DFT results

Al(CH3CH(CH2)CH3)(acac) adsorbed on Al-terminated RuAl(100), acac: acetylacetonate; rev-vdW-DF2; shortest bond from adsorbate Al to surface Al 2.62 angstrom; minimum bond length from adsorbed-species aluminum to surface ruthenium 2.70 angstrom; minimum bond length from adsorbed-species carbon to surface aluminum 2.20 angstrom; minimum bond length from adsorbed-species oxygen to surface aluminum 1.86 angstrom; Al–C bond distance in the adsorbate 1.98 angstrom; longest intra-adsorbate C-C bond length 1.54 angstrom
AlH(N(CH3)2)2 adsorbed on Al-terminated θ-CuAl2(001); rev-vdW-DF2; shortest bond from adsorbate Al to surface Al 2.65 angstrom; minimum bond length from adsorbed-species nitrogen to surface aluminum 2.00 angstrom; maximum Al-N bond length within the adsorbate 1.97 angstrom; maximum C-N bond length within the adsorbate 1.49 angstrom; Al–H bond distance in the adsorbate 1.60 angstrom
Al(CH3)3 adspecies on the Al termination of Al3Ta(110); rev-vdW-DF2 (remark: some starts fell apart, so it may be short-lived); shortest bond from adsorbate Al to surface Al 2.63 angstrom; minimum bond length from adsorbed-species aluminum to surface tantalum 2.87 angstrom; minimum bond length from adsorbed-species carbon to surface aluminum 2.21 angstrom; maximum Al-C bond length within the adsorbate 2.21 angstrom
Al(Me-amd) adsorbed on Al/Sc-terminated Al3Sc(111), Me-amd: N,N'-dimethylacetamidinate; rev-vdW-DF2; shortest bond from adsorbate Al to surface Al 2.52 angstrom; minimum bond length from adsorbed-species aluminum to surface scandium 3.25 angstrom; minimum bond length from adsorbed-species nitrogen to surface scandium 2.26 angstrom; maximum C-N bond length within the adsorbate 1.47 angstrom; internal C-C bond length of the adsorbate 1.51 angstrom; Al–N bond distance in the adsorbate 1.88 angstrom
AlH3(N(CH3)3) adsorbed on Ir(111) precovered with 11.6 Al per nm², 1.03 nm² cell; rev-vdW-DF2 (remark: the surface itself rearranges; an adsorbed state may be short-lived; the search may have missed a lower arrangement of the layer); shortest bond from adsorbate Al to surface Al 2.59 angstrom; minimum bond length from adsorbed-species aluminum to surface iridium 2.85 angstrom; minimum bond length from adsorbed-species hydrogen to surface aluminum 1.66 angstrom; Al–N bond distance in the adsorbate 2.15 angstrom; C–N bond distance in the adsorbate 1.48 angstrom; maximum Al-H bond length within the adsorbate 1.98 angstrom
Al(CH3)3 adspecies on the Al termination of Al3Ti(110); rev-vdW-DF2 (remark: some starts fell apart, so it may be short-lived); shortest bond from adsorbate Al to surface Al 2.61 angstrom; minimum bond length from adsorbed-species aluminum to surface titanium 2.88 angstrom; minimum bond length from adsorbed-species carbon to surface aluminum 2.19 angstrom; maximum Al-C bond length within the adsorbate 2.25 angstrom
Al(CH3CH(CH2)CH3)2Cl adsorbed on Al-terminated γ-TiAl(110); rev-vdW-DF2 (remark: some starts fell apart, so it may be short-lived); shortest bond from adsorbate Al to surface Al 2.66 angstrom; minimum bond length from adsorbed-species aluminum to surface titanium 2.90 angstrom; minimum bond length from adsorbed-species carbon to surface aluminum 2.29 angstrom; minimum bond length from adsorbed-species chlorine to surface aluminum 2.35 angstrom; maximum Al-C bond length within the adsorbate 2.17 angstrom; longest intra-adsorbate C-C bond length 1.55 angstrom
surface-bound Al(N(CH3)2)2(acac) on IrAl(110) terminated by both aluminum and iridium atoms, acac: acetylacetonate; rev-vdW-DF2; shortest bond from adsorbate Al to surface Al 3.09 angstrom; minimum bond length from adsorbed-species carbon to surface iridium 2.16 angstrom; minimum bond length from adsorbed-species oxygen to surface aluminum 1.89 angstrom; minimum bond length from adsorbed-species nitrogen to surface iridium 2.25 angstrom; longest intra-adsorbate C-C bond length 1.52 angstrom; maximum Al-O bond length within the adsorbate 1.81 angstrom